DFT results

PtNiSi2 [Pmn21], (010) surface, 16.2 Å film / DFT-PBE / surface energy 1.7 J/m²
TiSiC₂(11-20) slab [R3m, #160], t_film = 7.9 Å / DFT-PBEsol / surface energy 2.1 J/m²
Hf₃Ge₂(100) slab [P4/mbm, #127], t_film = 10.6 Å / rev-vdW-DF2 (remark: doubtful: it includes the strain energy of another functional's geometry) / surface energy 2.4 J/m²
Hg2SSe [Pmc21], (110) surface, 11.0 Å film / revPBE (remark: doubtful: it includes the strain energy of another functional's geometry) / surface energy 0.0 J/m²
NbW [P21/m], (001) surface, 21.2 Å film / DFT-PBE / surface energy 2.8 J/m²
Mg₃Zn₂O₅(001) slab [Immm, #71], t_film = 7.5 Å / PBEsol+D3(BJ) (remark: doubtful: it includes the strain energy of another functional's geometry) / surface energy 2.7 J/m²
HfO2 [P42/nmc], (100) surface, 3.6 Å film / rev-vdW-DF2 (remark: doubtful: it includes the strain energy of another functional's geometry) / surface energy 1.4 J/m²
Be₂GaTi₃(10-10) slab [P-3m1, #164], t_film = 14.6 Å / DFT-PBEsol / surface energy 2.2 J/m²
ZrO₂(100) slab [P4₂/nmc, #137], t_film = 5.4 Å / DFT-PBE (remark: doubtful: it includes the strain energy of another functional's geometry) / surface energy 1.5 J/m² [experiment: ZrO2 (tetragonal, P42/nmc): mean surface energy = 0.9 J/m² (powder, nanostructure, surface enthalpy, nanocrystalline, area from XRD crystallite size, oxide melt solution calorimetry)]
WMoSi₄(110) slab [Imma, #74], t_film = 7.8 Å / DFT (LDA) (remark: doubtful: it includes the strain energy of another functional's geometry) / surface energy 2.8 J/m²
MgIn₃(100) slab [I4/mmm, #139], t_film = 4.6 Å / PBE+D3(BJ) (remark: doubtful: it includes the strain energy of another functional's geometry) / surface energy 0.8 J/m²
RhSi [P21/c], (001) surface, 10.2 Å film / MS2 (remark: doubtful: it includes the strain energy of another functional's geometry) / surface energy 1.7 J/m²
Sn2CGe [P3m1], (11-20) surface, 7.9 Å film / DFT-PBE / surface energy 0.3 J/m²
Sc₃InN₄(100) slab [I4/mmm, #139], t_film = 6.8 Å / SevenNet-0+D3(BJ) (machine-learned potential) / surface energy 1.6 J/m²
C11b MoSi₂(110) slab, t_film = 9.0 Å / DFT-r2SCAN / surface energy 2.3 J/m²
A-type Y₂O₃(11-20) slab, t_film = 5.5 Å / r2SCAN+D3(BJ)-ATM / surface energy 1.8 J/m² [experiment: Y2O3 (cubic, Ia-3): mean surface energy = 1.66 J/m² (surface enthalpy)]